{"formula": "hexagonal gallium nitride", "case": "Mg_Ga-Beᵢ, charge +1, atom: Be with 3 N at 1.66 to 1.71 Å, 1 Mg at 2.26 Å and 4 Ga at 2.26 to 2.60 Å, part of the defect", "xc": "r²SCAN ΔSCF", "remark": "such values missed their lab check, which had only other elements", "Be 1s BE shift referenced to the beryllium-on-gallium defect with charge -1 [eV]": 2.13}
{"formula": "amorphous In-Zn oxide (In:Zn = 1:1)", "case": "O atom (bonded to 3 In and 1 Zn at 1.99 to 2.28 Å), defect-free, quenched sample 5", "xc": "HSE06 on r²SCAN geometries", "remark": "such values missed their lab check; a learned potential made the glass", "¹⁷O quadrupole coupling constant (C_Q) [MHz]": -2.07}
{"formula": "SiI4 adsorbed on bare monoclinic HfO2(-111)", "case": "coverage 0.76 per nm², intact", "xc": "r²SCAN+rVV10", "remark": "at best metastable, as a reacted form is lower in r2SCAN+rVV10", "shortest adsorbate–surface I–Hf distance [Å]": 3.34, "largest I-Si bond length change upon adsorption [Å]": 0.025}
{"formula": "non-crystalline In–Ga–Zn oxide with [In]:[Ga]:[Zn] = 2:3:1", "case": "O atom (bonded to 1 Ga and 3 Zn; 3.35 Å from the defect) at an O vacancy (charge 0; the missing O was bonded to 2 Ga and 1 Zn; nearest metals Ga at 1.6 Å, Ga at 1.7 Å, Zn at 2.7 Å, Ga at 3.4 Å and Zn at 3.5 Å)", "xc": "r2SCAN", "remark": "such values missed their lab check; a learned potential made the glass; the sign means little, as η is near 1", "¹⁷O quadrupole coupling constant (C_Q) [MHz]": -2.54, "EFG tensor asymmetry": 0.97}
{"formula": "h-BN", "sg": "P63/mmc", "case": "C on B's site next to N on B's site, at the measured lattice, charge 0, spin 1/2, about C1 symmetry, nucleus: B with 3 N at 1.43 to 1.44 Å, 2.42 Å from the atom with the most spin, the lower in isotropic coupling's size of 2 such", "xc": "DD-PBE0 on HSE06 geometries", "¹¹B Fermi contact term A_iso [MHz]": 14.8, "axial part b of the boron-11 hyperfine tensor (where A∥ = a + 2b) [MHz]": 2.31, "C_Q(¹¹B) [MHz]": 3.63, "Voronoi spin population of the atom [electrons]": 0.013}
{"formula": "adsorbed H atom on the Si-terminated TaSi₂(101̄2) surface precovered with 5.2 Cl atoms/nm²", "case": "surface cell area 1.53 nm²", "xc": "RPBE//rev-vdW-DF2", "remark": "the same calculation in rev-vdW-DF2 missed its lab check on clean surfaces", "formation energy w.r.t. H₂ gas [eV]": -0.20, "change in adsorption energy relative to the clean surface (positive = weaker binding) [eV]": 0.01}
{"formula": "bare (0001)-oriented ruthenium surface", "case": "surface Ru atom (bonded to H and 9 Ru; level with the adsorbate-free surface's top heavy atom) beside intact adsorbed Hf(OiPr)4, at a coverage of 0.63/nm²", "xc": "r²SCAN ΔSCF on r²SCAN+rVV10 geometries", "remark": "its lab check passed, but had no case like this", "Ru 3d5/2 binding energy (referenced to the Fermi level, calibrated to one measured line) [eV]": 279.64, "ruthenium 3d5/2 core-electron binding energy shift (ΔCEBE) from the same level in the substrate [eV]": -0.36, "Ru 3d5/2 XPS shift due to initial-state effects, measured from the substrate's own peak [eV]": -0.30, "final-state (screening) contribution to the Ru 3d5/2 binding energy shift from the substrate line [eV]": -0.06}
{"formula": "tin-doped HfO₂, antipolar orthorhombic phase (Pbca), dopant concentration 6.25% of cation sites", "case": "epitaxially strained to the (001) plane of the polar phase at 0% biaxial strain, in its own lowest-energy orientation, single Hf₃₀Sn₂O₆₄ SQS", "xc": "r2SCAN", "remark": "not checked against measurements", "shortest axis of the pseudocubic unit cell [Å]": 5.006, "intermediate pseudocubic lattice parameter [Å]": 5.027, "largest of the three pseudocubic cell lengths [Å]": 5.255}
{"formula": "Ti substituting for Si at the (101) twin boundary in MnP-type NiSi", "case": "one solute atom per 1.01 nm²", "xc": "PBEsol", "remark": "not checked against measurements", "impurity segregation energy at the most favourable site with respect to a substitutional lattice site in bulk NiSi (negative = exothermic) [eV]": -0.96}
{"formula": "amorphous Ga-Zn oxide (Ga:Zn = 1:1)", "case": "H atom (of a hydroxyl; nearest O at 0.983 and 2.01 Å; its O has Zn at 2.04 Å (which has 4 O), Zn at 2.08 Å (4 O), Zn at 2.15 Å (4 O)) at interstitial H (charge +1; as a hydroxyl; nearest metals Zn at 2.4 Å, Zn at 2.5 Å, Zn at 2.5 Å, Ga at 3.0 Å and Zn at 3.0 Å)", "xc": "HSE06 on r²SCAN geometries", "remark": "such values missed their lab check, which had only other elements; a learned potential made the glass", "²H quadrupolar coupling constant (C_Q) [MHz]": 0.248, "EFG tensor asymmetry": 0.01}
{"formula": "zinc-blende CdTe", "sg": "F-43m", "case": "vacancy of Cd, charge -2, atom: Te with 3 Cd at 2.78 Å, 2.6 Å from the defect", "xc": "r²SCAN ΔSCF", "remark": "such values missed their lab check, which had only other elements", "Te 3d XPS chemical shift relative to the defect-free host [eV]": -0.97, "initial-state contribution to the Te 3d core-level shift relative to the perfect crystal [eV]": -0.97, "screening contribution to the Te 3d binding-energy shift with respect to the pristine crystal [eV]": 0.00}
{"formula": "fluorinated anatase TiO₂(101) (10.3 F nm⁻²)", "case": "reaction TiI2* + 2 F* → Ti vacancy + TiF2I2(g) at a top Ti atom (originally bonded to 4 O and 2 F), 1.16 nm² surface cell", "xc": "RPBE//r²SCAN+rVV10", "remark": "not checked against measurements; a state may be metastable", "desorption energy (E_des) of the etch product [eV]": 0.43}
{"formula": "a-InZnO (In:Zn = 1:5)", "case": "O atom (bonded to 4 Zn; to 5 Zn without the defect; 3.78 Å from the defect) at interstitial H (charge -1; as a hydroxyl; nearest metals Zn at 2.4 Å, Zn at 2.4 Å, Zn at 2.4 Å, Zn at 2.6 Å and Zn at 2.7 Å)", "xc": "LAK on r²SCAN geometries", "remark": "such values missed their lab check; a learned potential made the glass; metals trap two of the electrons, and in HSE06 such forms are almost never as stable as charge +1; includes a lasting rearrangement of the glass", "¹⁷O quadrupole coupling constant (C_Q) [MHz]": 3.45}
{"formula": "HfZrO4", "sg": "Pc", "case": "La on Hf's site next to Sc on Hf's site, polar orthorhombic phase, Hf and Zr in alternate (001) planes, charge -1, spin 1/2, about C1 symmetry, nucleus: Zr with 7 O at 2.02 to 2.29 Å, 2.09 Å from the atom with the most spin", "xc": "HSE06", "remark": "this charge is never the stable one; the isotropic part is numerically unsure by about 3 MHz; the isotropic part lacks core polarization", "isotropic ⁹¹Zr HFCC [MHz]": 15.2}
{"formula": "dissociation step cyclo[CH₂CH₂CHCHCH]_ads → CpH_ads + H_ads on the NiAl(100) slab terminated by Al", "xc": "r²SCAN+rVV10//rev-vdW-DF2", "remark": "the same calculation in rev-vdW-DF2 missed its lab check; the barrier may be too low, as DFT didn't follow the whole path", "E_a from the adsorbed reactant [eV]": 0.91}
{"formula": "monoclinic ZrO2", "sg": "P21/c", "case": "Si on Zr's site, charge -1, C1 symmetry, local vibrational mode: the 2nd highest of 2, mainly a stretch of O-Si", "xc": "r2SCAN", "remark": "may lie within the host's longitudinal optical band", "modal KE fraction (O neighbour, 1.66 Å from defect Si)": 0.65, "mode kinetic energy fraction on the defect Si": 0.22}
{"formula": "Al1 Sc1", "sg": "Pm3̄m, No. 221", "case": "V_Al–B complex, B neighbouring 8 Sc and 6 Al, vacancy creation included, B from B₂H₆ precursor giving off H₂, Al removed to its elemental phase", "xc": "PBEsol on rescaled r²SCAN geometries", "remark": "not checked against measurements", "solution energy E_sol excluding zero-point energy [eV]": 1.73, "impurity solution energy after r2SCAN zero-point correction [eV]": 1.34}
{"formula": "palladium silicide", "sg": "P6̄2m, No. 189", "case": "Os diffusion by exchange with a vacancy, occupying the Pd lattice site, associated with a missing Pd atom", "xc": "r2SCAN", "remark": "not checked against measurements; activation energies built on it missed their lab check", "migration energy along [001] [eV]": 1.52, "upper bound on the 3D migration barrier [eV]": 1.86, "energy of the highest solute–vacancy exchange transition state above the lowest-energy solute–vacancy pair [eV]": 1.52}
{"formula": "a shorted capacitor of wurtzite Al0.67Sc0.33N (0001) between Pt(111) electrodes", "case": "8 cation planes thick, ordered alloy with zigzag chains of the rarer cation, fcc Pt strained to fit the film, single domain, with 1/3 F added for each outermost cation at its top interface, polarized away from the top interface", "xc": "TASK on r²SCAN+rVV10 geometries", "remark": "the same calculation in HSE06 missed its lab check; an interface reacted", "electron Schottky barrier height with polarization pointing away from the interface [eV]": 2.58, "electron barrier height for polarization directed toward the interface [eV]": 2.70, "Schottky barrier for holes Φ_Bp (P away from the contact) [eV]": 1.41, "φ_Bp at the interface where P points from the film into the electrode [eV]": 1.29}
{"formula": "AlI₃ on the Al/Sc-terminated (111) surface of Al₃Sc at an initial I coverage of 5.2 atoms nm⁻²", "case": "surface cell area 1.16 nm²", "xc": "rev-vdW-DF2", "remark": "this method missed its lab check on clean surfaces; an adsorbed state may be short-lived", "energy of adsorption (negative = exothermic) [eV]": -0.73, "change in adsorption energy relative to the clean surface (positive = weaker binding) [eV]": 1.79}
{"formula": "reaction Ir(acac)3* + O* → Ir(CH3C(O)CC(CH3)O)(acac)2* + OH* on Ir(211) precovered with 5.5 O per nm²", "case": "1.82 nm² cell, acac: acetylacetonate", "xc": "harmonic transition-state theory on RPBE//rev-vdW-DF2", "remark": "the layer rearranges into a higher form than its reference, and a lower one may exist; the search may have missed a lower arrangement of the layer; may be too fast, as any rise to the separated fragments isn't counted", "log10 of the site-normalized forward rate constant in s⁻¹ at unit coverages, 200 °C": 3.1, "log10 of the site-normalized forward rate constant in s⁻¹ at unit coverages, 300 °C": 4.9, "log10 of the site-normalized forward rate constant in s⁻¹ at unit coverages, 400 °C": 6.2}
{"formula": "decomposition of adsorbed SiF(CH₃)₃ to adsorbed SiF(CH₃)₂ and adsorbed CH₃ on the W(110) surface", "xc": "harmonic transition-state theory on r²SCAN+rVV10//rev-vdW-DF2", "remark": "the same calculation in rev-vdW-DF2 missed its lab check on barriers; a lower path, on which other bonds change too, may exist; only an estimate, as no saddle converged", "log10(k_f/s⁻¹) at 200 °C": -1.5, "log10(k_f/s⁻¹) at 300 °C": 0.8, "log10(k_f/s⁻¹) at 400 °C": 2.4, "log10 of the reverse rate constant in s⁻¹ at 300 °C, per site at unit coverages": -10.1, "log10 of the probability of reaction per surface impingement from the gas at 300 °C": -9.4}
{"formula": "gold", "sg": "Fm3̄m, No. 225", "case": "Au-site Be at the (111) ISF", "xc": "PBEsol on rescaled r²SCAN geometries (VASP)", "remark": "not checked against measurements; a lower structure may be missing", "segregation energy at the site closest to the fault plane (negative = bound) [eV]": 0.023, "ΔE_seg (most favorable site near the fault, negative = segregation favored) [eV]": -0.013}
{"formula": "first intermediate for Si-Ge bond breaking with aqueous HF₂⁻ as the etching species (SiGe represented by the Si(GeH₃)(OH)₂-GeH₃ cluster)", "case": "2 further explicit waters, etchant at 1 mol/L, associative path; at this point: adduct", "xc": "ωB97M-V/SMD//B3LYP-D4", "WBI of the Si–Ge bond to the leaving group": 0.89, "intrinsic atomic orbital (IAO) charge on the Si center [e]": 1.22, "IAO partial charge of the leaving germanium atom [e]": 0.14, "Si-F WBO (newly formed bond)": 0.41}
{"formula": "wurtzite aluminum nitride", "sg": "P6₃mc, No. 186", "case": "Sr_Al, charge +2, spin 3/2, about Cs symmetry, nucleus: Al with 4 N at 1.87 to 1.92 Å, 1.92 Å from the atom with the most spin", "xc": "r²SCAN on HSE06 geometries", "remark": "the ground state is unsure; the isotropic part lacks core polarization", "a_iso(²⁷Al) [MHz]": -8.29, "axial part b of the aluminum-27 hyperfine interaction (A∥ = A_iso + 2b) [MHz]": 0.23}
{"formula": "gas-phase dissociation Ni(CO)(PMe3) → Ni(PMe3) + CO", "xc": "CCSD(T)//ωB97X-D3(BJ)", "remark": "not checked against measurements; some of this molecule's thresholds have a large triples correction; a ground state's spin is unsure", "bond dissociation energy at 0 K [eV]": 2.27}
{"formula": "aqueous oxidation of the Si-H bond of Si(CH3)3-H (a cluster model of hydrogen-rich SiC or SiCO) by H2O2", "case": "concerted oxidation with 3 additional explicit waters, etchant concentration 1 mol L⁻¹", "xc": "ωB97M-V/SMD//B3LYP-D4", "remark": "this method missed its lab check", "Gibbs free energy of the reactant complex relative to the separated reactants at 25 °C [kJ mol⁻¹]": 27.6, "free energy of the product complex with respect to the isolated reactants at 25 °C [kJ mol⁻¹]": -419.5}
{"formula": "clean wurtzite ZnO(101̄0) slab", "case": "ordered monolayer of the carboxylic acid C9H18O2 (R-COOH → RCOO* + H*, R = octyl, H* on a surface anion)", "xc": "r²SCAN+rVV10 on rev-vdW-DF2 geometries", "remark": "this kind of calculation missed its lab check", "packing density with the lowest energy per molecule among 2.98, 3.98 and 4.47 [molecules/nm²]": 2.98}
{"formula": "gas-phase formation of WO(CH₃)₃F and Al(CH₃)₂F from WO(CH₃)₂F₂ and Al(CH₃)₃ via ligand exchange", "xc": "ωB97X-D3(BJ)", "reacting W-F bond length in reactant 1 [Å]": 1.86, "Mayer bond order of the reacting W-F bond in the first reactant": 1.00, "q(W) (Hirshfeld, reactant 1) [e]": 0.84, "Al–C bond length (reacting bond, second reactant) [Å]": 1.96, "Al–C Mayer bond order in the second reactant (reacting bond)": 1.05, "Hirshfeld charge of the aluminum atom in the second reactant [e]": 0.59}
{"formula": "Al1 As8 Ga7", "sg": "F4̄3m, No. 216", "case": "Hᵢ, ordered alloy", "xc": "DD-RSH-CAM", "remark": "a lower state may be missing; spin-orbit coupling matters here, and is left out; this method missed its lab check", "E(1+/1-) - E_VBM [eV]": 0.84, "E_CBM - E(1+/1-) [eV]": 0.87}
{"formula": "Si–O bond cleavage in Si(OH)₃-OTi(OH)₃ (titanium silicate cluster model) by H₃PO₄ in aqueous solution", "case": "extra explicit waters: 3, etchant: 1 M, mechanism: associative", "xc": "r²SCAN-D4/SMD//B3LYP-D4", "remark": "this method missed its lab check; the change with temperature is unreliable; the metal has fewer neighbors than in many solids, so may react far more easily than its film; the metal may hold too few waters; forms with a further bridge, which can be much lower, were left out", "decadic logarithm of the Eyring–Polanyi rate per bond in s⁻¹ at 80 °C with etchant at 1 mol dm⁻³": 3.3, "decadic logarithm of the Eyring–Polanyi rate per bond in s⁻¹ at 160 °C with etchant at 1 mol dm⁻³": 4.6}
{"formula": "hafnium silicate", "sg": "I4₁/amd, No. 141", "case": "La_Hf-P_Si, charge +1, spin 1/2, about C2v symmetry, nucleus: La with 8 O at 2.29 to 2.49 Å, part of the defect, 2.43 Å from the atom with the most spin", "xc": "PBEsol on HSE06 geometries", "remark": "not a gapped ground state in this method; the isotropic part lacks core polarization", "¹³⁹La isotropic hyperfine coupling constant [MHz]": -20.7, "anisotropic ¹³⁹La hyperfine coupling constant b (A∥ = a + 2b) [MHz]": 51.8}